DFT results

crystal	space group	method	result
Na2Eu(CO3)F3	Pbca	HSE	calculated Eg (direct) 3.08 eV
Zr2Pd3Zn	P4mm	r²SCAN	ρλ along the worst axis 25.3 ×10⁻¹⁶ Ω m²